Within RPBE//rev-vdW-DF2, H scission step AlH₂(N(CH₃)₃)* → AlH(N(CH₃)₃)* + H* on the (110) facet of Mo (remark: this method puts whole depositions too far uphill) is found to have a reaction energy (each species adsorbed separately) of -0.20 eV.
Within RPBE//rev-vdW-DF2, the reaction Ru(acac)* + H* → Ru* + Hacac* on Ru(10-11) (Hacac: acetylacetone (enol), acac: acetylacetonate) (remark: this method puts whole depositions too far uphill; close to its periodic image, so may depend on the cell's size) is found to have a reaction energy (each species adsorbed separately) of 0.64 eV.